First-principles data

[r2SCAN+rVV10] hydroxylated (0001) surface of α-quartz SiO2 with 9.7 geminal Si-OH groups per nm², etch step (*O)2Si(OH)2 + H2O(g) + H2O(g) → (*O)Si(OH)3 + *OH + H2O(g) (H2O breaking the Si-O back bond, with a second H2O as the proton's relay), 1.44 nm² slab model (remark: not checked against measurements): total binding energy of the two coadsorbed reactants relative to the free molecules and surface (negative if bound) = -1.16 eV, energy of reaction for infinitely separated reactants and products = 0.81 eV, energy of the separated products relative to the separated reactants for the best site found = 0.04 eV, reaction energy before product desorption (relative to isolated reactants) = 0.14 eV